Simulation summary

SG4 run on Mg₁₀Ag₁₂CdPb (space group C2/m, monoclinic) (remark: doubtful: it includes the strain energy of another functional's geometry) finished: Mg₅Ag₆Pb–Mg₅Ag₆Cd mixing energy (Immm endmembers as reference) = 0.681 meV per atom